r2SCAN+rVV10 gives RbAlF4 (space group P4/mbm, No. 127) a density of 3.89 g/cm³, an energy above competing phases of -28 meV/atom and a cohesive energy of 5.05 eV/atom.
r²SCAN predicts that CaTi4N6 (space group C2/m, No. 12) has a density of 4.33 g/cm³, an energy above competing phases of 159 meV/atom and a cohesive energy of 6.03 eV/atom.
r²SCAN predicts that Sr2CuO2Br (space group R-3m, No. 166) has a density of 4.36 g/cm³, an energy above competing phases of -4 meV/atom and a cohesive energy of 4.69 eV/atom.
r²SCAN gives Y2Ru3Ge5 (space group Ibam, No. 72) a density of 8.00 g/cm³, an energy above competing phases of -37 meV/atom, a cohesive energy of 5.33 eV/atom and a states at Fermi level of 0.15 per eV per atom.
HSE predicts that Zn8Sc15RhO32 (space group R-3m, No. 166) has a density of 4.55 g/cm³ and an energy above competing phases of 29 meV/atom.
r2SCAN+rVV10 predicts that SbO(PO4) (space group C2/c, No. 15) has a density of 4.49 g/cm³, an energy above competing phases of -104 meV/atom and a cohesive energy of 4.90 eV/atom.
r²SCAN gives SnMoO4 (space group Cmmm) a density of 6.51 g/cm³, an energy above competing phases of 96 meV/atom, a cohesive energy of 5.24 eV/atom and a states at Fermi level of 0.24 per eV per atom.
r2SCAN+rVV10 predicts that Sc2BiSe (space group P-6m2, No. 187) has a density of 6.58 g/cm³, an energy above competing phases of 66 meV/atom, a cohesive energy of 4.72 eV/atom and a states at Fermi level of 0.49 per eV per atom.
r2SCAN+rVV10 gives Ta2S (space group P4/nmm, No. 129) (ISPIN = 1) a density of 12.90 g/cm³, a cohesive energy of 7.28 eV/atom and a states at Fermi level of 0.612 per eV per atom.
r²SCAN predicts that Bi2MgMnO6 (space group P21/c) has a density of 8.47 g/cm³, an energy above competing phases of 16 meV/atom and a cohesive energy of 4.51 eV/atom.
r²SCAN gives chalcopyrite MgSiP2 a density of 2.28 g/cm³, an energy above competing phases of -77 meV/atom and a cohesive energy of 3.81 eV/atom. As measured, it has a density of 2.296 g/cm³ (chalcopyrite, X-ray).
r²SCAN gives Ti3GeO8 (space group P2/m) a density of 4.70 g/cm³, an energy above competing phases of 15 meV/atom and a cohesive energy of 6.32 eV/atom.